Calculated properties

DD-RSH-CAM run on ordered inverse spinel Zn₂SnO₄ in P4₁22, #91, gold atom occupying a zinc lattice site, on the 4c site with 4 O neighbours at a mean 1.99 Å (remark: a further charge may be stable; this method missed its lab check) finished: lowest stable charge = -1 e
r2SCAN with HSE06 band edges run on ordered In₀.₁₂₅Al₀.₈₇₅N in Cm, #8, tungsten atom occupying an aluminum lattice site, an ordered alloy, on the 4b site with 4 N neighbours at a mean 1.90 Å (remark: a charge may not be stable) finished: lowest stable charge = -1 e